Computed values

CsLiO (cesium lithium oxide) (P2_1/c), (100) facet
functional: band alignment in G0W0 (on r2SCAN's bands)
ionisation potential of the most stable crystal face from one-shot GW: 3.22 eV
E_vac − E_CBM (G_0W_0): -1.40 eV

mullite-type Bi2Al4O9, (010) facet
functional: G₀W₀@r2SCAN, with the vacuum from r2SCAN
ionisation potential of the most stable crystal face from one-shot GW: 7.11 eV
G0W0 electron affinity of the most stable surface: 2.24 eV

Sr4Hf3Si(BO3)8 (P-1), (2-11) facet
functional: band alignment in G0W0 (on r2SCAN's bands)
remark: about 0.7 eV less on a face of like energy
ionisation potential of the most stable crystal face from one-shot GW: 9.53 eV
G0W0 electron affinity of the most stable surface: 1.19 eV

KLiBa2Th4N3F13 (Cmmm), (001) facet
functional: band alignment in G0W0 (on r2SCAN's bands)
ionisation potential of the most stable crystal face from one-shot GW: 2.76 eV
E_vac − E_CBM (G_0W_0): -2.80 eV

Ba4CaTeO8 (Cmmm), (100) facet
functional: band alignment in G0W0 (on r2SCAN's bands)
remark: the crystal distorts in a learned potential
ionisation potential of the most stable crystal face from one-shot GW: 5.01 eV
E_vac − E_CBM (G_0W_0): 0.12 eV

BeCO3 (beryllium carbonate) (P4_122), (102) facet
functional: band alignment in G0W0 (on r2SCAN's bands)
ionisation potential of the most stable crystal face from one-shot GW: 11.19 eV
G0W0 electron affinity of the most stable surface: 1.00 eV

Ca2BiSbO6 (P21/c), (112) surface
functional: G₀W₀@r2SCAN, with the vacuum from r2SCAN
ionisation potential of the most stable crystal face from one-shot GW: 6.37 eV
E_vac − E_CBM (G_0W_0): 2.32 eV

CaSiN2 (calcium silicon nitride) (I-42d), (110) facet
functional: band alignment in G0W0 (on r2SCAN's bands)
remark: about 0.6 eV less on a face of like energy
ionisation potential of the most stable crystal face from one-shot GW: 5.90 eV
G0W0 electron affinity of the most stable surface: -0.34 eV

titanite-type CaSi2O5, (100) facet
functional: band alignment in G0W0 (on r2SCAN's bands)
ionisation potential of the most stable crystal face from one-shot GW: 8.91 eV
G0W0 electron affinity of the most stable surface: 0.47 eV

Ca3WO6 (tricalcium tungstate) (R-3), (11-20) facet
functional: band alignment in G0W0 (on r2SCAN's bands)
remark: from the mean of two faces 0.8 eV apart; about 0.6 eV less on a face of like energy
ionisation potential of the most stable crystal face from one-shot GW: 6.72 eV
G0W0 electron affinity of the most stable surface: 1.13 eV

Mg2ScAlO5 (magnesium scandium aluminum oxide) (Cmcm), (130) facet
functional: G₀W₀@r2SCAN, with the vacuum from r2SCAN
ionisation potential of the most stable crystal face from one-shot GW: 7.29 eV
G0W0 electron affinity of the most stable surface: 0.35 eV

BaGe(BO3)2 (R-3), (10-14) facet
functional: band alignment in G0W0 (on r2SCAN's bands)
ionisation potential of the most stable crystal face from one-shot GW: 8.68 eV
G0W0 electron affinity of the most stable surface: 1.27 eV